MnHgSSe [R3m, rhombohedral] by PET-OMat-S (machine-learned potential) → softest optical mode frequency at q = 0 (negative if unstable) 10.62 cm⁻¹